{"compound": "CsNa₃P₄O₁₂·4H₂O", "space_group": "No. 44", "method": "DFT (r2SCAN)", "highest polar LO phonon frequency [cm-1]": 3672}
{"compound": "inverse spinel dizinc stannate", "space_group": "No. 74", "system": "at T = 600 K", "method": "DFT (r2SCAN)", "frequency at 50% cumulative lattice thermal conductivity [cm-1]": 57, "frequency at 90% cumulative lattice thermal conductivity [cm-1]": 164}